First-principles data

crystal & case & functional & remark & result \\
\hline
bare Mo(110) & reaction Si(OH)(OtBu)3 → C12H27O4Si* + H* (by O-H scission; Si(OH)(OtBu)3 = tris(tert-butoxy)(hydroxy)silane), 1.12 nm² cell, gas at 10 Pa & transition-state theory on rev-vdW-DF2//r²SCAN+rVV10 & this method missed its lab check on sticking probabilities; crowded by its periodic images; the adsorbed molecule has a nearly broken bond; with estimated vibrations & log10 of the net rate per site in s⁻¹, ignoring competing reactions (150 °C) 4.2; log10 of the net rate per site in s⁻¹, ignoring competing reactions (250 °C) 4.2; log10 of the net rate per site in s⁻¹, ignoring competing reactions (350 °C) 4.1; log10 of the net rate per site in s⁻¹, ignoring competing reactions (450 °C) 4.1 \\
amorphous HfO2 surface bearing 6.7 OH groups per nm² & reaction O-H* + AlMe3 → O-AlMe2* + CH4 (AlMe3 = trimethylaluminium), at a gas pressure of 10 Pa, in a 1.19 nm² simulation cell & transition-state theory on r²SCAN+rVV10 & this method missed its lab check on sticking probabilities; one patch of a glass that a learned potential made & log10 of the net rate per site in s⁻¹, ignoring competing reactions (150 °C) 4.5; log10 of the net rate per site in s⁻¹, ignoring competing reactions (250 °C) 4.4; log10 of the net rate per site in s⁻¹, ignoring competing reactions (350 °C) 4.4; log10 of the net rate per site in s⁻¹, ignoring competing reactions (450 °C) 4.4 \\
amorphous Si3N4 with 4.3 NH2 and 4.3 NH per nm² & reaction [CH3O3S]* + HfCp(NMe2)3 → NMe2* + [CH3O3S]Hf(C5H5)(NMe2)2 (HfCp(NMe2)3 = (cyclopentadienyl)tris(dimethylamido)hafnium) at a full inhibitor layer of methanesulfonic acid (bound by MeSO3H + NH2* → CH3SO3* + NH3; 3.4 per nm²), 1.16 nm² cell, gas at 10 Pa & transition-state theory on rev-vdW-DF2//r²SCAN+rVV10 & not checked against measurements; from a constrained structure, not a true saddle; its edge-sharing tetrahedra may be unusually reactive; one patch of a glass that a learned potential made; the final products' energy is unknown; the slab has a lower form; with estimated vibrations & log10 of the net rate per site in s⁻¹, ignoring competing reactions (150 °C) -47.2; log10 of the net rate per site in s⁻¹, ignoring competing reactions (250 °C) -39.0; log10 of the net rate per site in s⁻¹, ignoring competing reactions (350 °C) -33.4 \\
clean (100)-oriented TiN surface & reaction SiMe(NMe2)3 → C7H20N3Si* + H* (by C-H scission, with the H going to the surface's N; SiMe(NMe2)3 = tris(dimethylamino)(methyl)silane), at a gas pressure of 10 Pa, in a 1.16 nm² simulation cell & transition-state theory on r²SCAN+rVV10 & this method missed its lab check on sticking probabilities; the product can fall back, so it assumes a further step that takes 1 s; with estimated vibrations & log10 of the net rate per site in s⁻¹, ignoring competing reactions (150 °C) -14.2; log10 of the net rate per site in s⁻¹, ignoring competing reactions (250 °C) -15.0; log10 of the net rate per site in s⁻¹, ignoring competing reactions (350 °C) -15.6; log10 of the net rate per site in s⁻¹, ignoring competing reactions (450 °C) -15.9 \\
Cu(110) (clean surface) & reaction Hf(NMe2)4 → Hf(NMe2)3* + NMe2* (Hf(NMe2)4 = tetrakis(dimethylamido)hafnium) at a full inhibitor layer of butanethiol (bound by BuSH → C4H9S* + ½ H2; 5.6 per nm²), at a gas pressure of 10 Pa, in a 1.08 nm² simulation cell & transition-state theory on r²SCAN+rVV10 & not checked against measurements; a surface atom is drawn up, over an unknown barrier; from a constrained structure, not a true saddle; the final products' energy is unknown; the inhibitors move aside, over an unknown barrier; with estimated vibrations & log10 of the net rate per site in s⁻¹, ignoring competing reactions (150 °C) -50.1; log10 of the net rate per site in s⁻¹, ignoring competing reactions (250 °C) -41.6; log10 of the net rate per site in s⁻¹, ignoring competing reactions (350 °C) -35.7 \\
Si(100) (2×1) reconstructed surface with every dimer atom capped by one H & reaction PH2(tBu) → PH(tBu)* + H* (opening one of the surface's Si-Si bonds; PH2(tBu) = (tert-butyl)phosphine), at a gas pressure of 10 Pa, in a 1.18 nm² simulation cell & transition-state theory on rev-vdW-DF2//r²SCAN+rVV10 & this method missed its lab check on sticking probabilities; the product can fall back, so it assumes a further step that takes 1 s & log10 of the net rate per site in s⁻¹, ignoring competing reactions (150 °C) -9.5; log10 of the net rate per site in s⁻¹, ignoring competing reactions (250 °C) -8.8; log10 of the net rate per site in s⁻¹, ignoring competing reactions (350 °C) -9.5; log10 of the net rate per site in s⁻¹, ignoring competing reactions (450 °C) -9.9 \\
model native oxide of Cu: Cu2O(100), bridging OH coverage 5.6 per nm² & reaction Mo(MeCp)(CO)2(NO) → C8H6MoNO3* + H* (by C-H scission; Mo(MeCp)(CO)2(NO) = dicarbonyl(methylcyclopentadienyl)(nitrosyl)molybdenum), at a gas pressure of 10 Pa, in a 1.43 nm² simulation cell & transition-state theory on HSE06-D3(BJ)//r²SCAN+rVV10 & r2SCAN+rVV10 missed its lab check on sticking probabilities; a by-product's leaving isn't counted; a lower path may exist; the product can fall back, so it assumes a further step that takes 1 s; with estimated vibrations & log10 of the net rate per site in s⁻¹, ignoring competing reactions (150 °C) -13.0; log10 of the net rate per site in s⁻¹, ignoring competing reactions (250 °C) -13.2; log10 of the net rate per site in s⁻¹, ignoring competing reactions (350 °C) -13.5; log10 of the net rate per site in s⁻¹, ignoring competing reactions (450 °C) -13.7 \\
amorphous SiO2 surface bearing 4.1 OH groups per nm² & reaction [C2H3O2]* + RuCp2 → C5H5* + [C2H3O2]Ru(C5H5) (RuCp2 = bis(cyclopentadienyl)ruthenium) at a full inhibitor layer of acetic acid (bound by AcOH + OH* → C2H3O2* + H2O; 3.4 per nm²), less one molecule per cell,, at a gas pressure of 10 Pa, in a 1.45 nm² simulation cell & transition-state theory on HSE06-D3(BJ)//r²SCAN+rVV10 & not checked against measurements; from a constrained structure, not a true saddle; one patch of a glass that a learned potential made; the slab has a lower form; with estimated vibrations & log10 of the net rate per site in s⁻¹, ignoring competing reactions (150 °C) -31.9; log10 of the net rate per site in s⁻¹, ignoring competing reactions (250 °C) -26.0; log10 of the net rate per site in s⁻¹, ignoring competing reactions (350 °C) -21.9 \\